First-principles data

rhombohedral BiSbSe$_2$Te (R3m, no. 160) by LDA (remark: doubtful: the gap is so narrow that the bands may be inverted) → effective mass of electrons 0.11 mₑ
LaLuAl2O6 (Imm2) by PBE → effective mass of electrons 0.88 mₑ
Y2Zr2O7 (Fd-3m) by PW91 → effective mass of electrons 0.73 mₑ
monoclinic ScInGa$_2$O$_6$ (Cm, no. 8) by PBE → effective mass of electrons 0.29 mₑ
Sc$_3$BiS$_2$Se$_2$Te$_2$, two-dimensional (2D) nanosheet by PBEsol → effective mass of electrons 0.46 mₑ
trigonal Ba$_2$SrZrSn$_2$O$_9$ (P3m1, no. 156) by PBE → effective mass of electrons 0.32 mₑ
Ba3SrIn4O10 (P1) by PBE → effective mass of electrons 0.25 mₑ
Al4SbAs2P (P-42m) by PBEsol → effective mass of electrons 0.18 mₑ
orthorhombic ordered Zn$_{0.75}$Cd$_{0.25}$S$_{0.5}$Se$_{0.5}$ (Fmm2, no. 42) by PBE+D3(BJ)+U → effective mass of electrons 0.13 mₑ
CsK2RbI2Br2 (I-4m2) by PBEsol+D3(BJ) → effective mass of electrons 0.35 mₑ
hexagonal WS$_2$ (P6$_3$/mmc, no. 194), two-dimensional (2D) nanosheet, number of layers: 4 by LDA → effective mass of electrons 0.54 mₑ
monoclinic Sc$_3$YAl$_2$N$_6$ (C2, no. 5) by PBEsol → effective mass of electrons 0.40 mₑ
monoclinic ordered Sn$_{0.5}$Ge$_{0.5}$Se$_{0.75}$Te$_{0.25}$ (Pm, no. 6) by LDA (remark: doubtful: the gap is so narrow that the bands may be inverted) → effective mass of electrons 0.15 mₑ
Cs2PdCl6 (Fm-3m) by LDA+SOC → effective mass of electrons 0.82 mₑ
trigonal Cs$_2$AgGaCl$_6$ (P$\bar{3}$m1, no. 164) by LDA → effective mass of electrons 0.64 mₑ
orthorhombic ordered In$_{0.5}$Ga$_{0.5}$P$_{0.75}$As$_{0.25}$ (Amm2, no. 38) by PBEsol → effective mass of electrons 0.06 mₑ
PbO (Pmn21) by LDA (remark: doubtful) → effective mass of electrons 0.26 mₑ
monoclinic BiSb$_5$Se$_3$Te$_6$ (Cm, no. 8), two-dimensional (2D) nanosheet, number of layers: 2 by PBE+D3(BJ) → effective mass of electrons 0.09 mₑ
La4HfZr3O14 (R-3m) by PBE → effective mass of electrons 1.08 mₑ
TaNbMo2O11 (R3m) by PBE+D3(BJ) → effective mass of electrons 0.69 mₑ
hexagonal MoSSe (P6$_3$mc, no. 186), two-dimensional (2D) nanosheet, number of layers: 2 by LDA (VWN) (remark: doubtful) → effective mass of electrons 0.70 mₑ
SiGe5N8 (R-3m) by TPSS → effective mass of electrons 0.31 mₑ
BP (P63/mmc), sheet, 3 layers by rVV10 → effective mass of electrons 0.06 mₑ
monoclinic MoTeSe (C2/m, no. 12) by rev-vdW-DF2 (remark: doubtful) → effective mass of electrons 0.60 mₑ
Li18SbAs5 (P-62m) by PBEsol → effective mass of electrons 0.28 mₑ
triclinic ordered Sn$_{0.5}$Ge$_{0.25}$Si$_{0.25}$O$_2$ (P$\bar{1}$, no. 2) by r2SCAN+D3(BJ) → effective mass of electrons 0.27 mₑ
trigonal LaGaTe$_3$ (P3m1, no. 156) by r2SCAN → effective mass of electrons 0.44 mₑ
cubic ordered Na$_2$Mo$_{0.5}$W$_{0.5}$O$_4$ (F$\bar{4}$3m, no. 216) by r2SCAN+rVV10 (remark: doubtful) → effective mass of electrons 7.58 mₑ
tetragonal ordered Sr$_{1.5}$Ca$_{0.5}$PbTiO$_6$ (P$\bar{4}$, no. 81) by PBEsol+U → effective mass of electrons 0.41 mₑ
cubic Cs$_2$SrPbF$_6$ (Fm$\bar{3}$m, no. 225) by PBEsol → effective mass of electrons 0.87 mₑ
trigonal MgGeN$_2$ (P3m1, no. 156) by GLLB-SC → effective mass of electrons 0.17 mₑ
BiAsSe2Te (R3m), sheet, 3 layers by LDA → effective mass of electrons 0.09 mₑ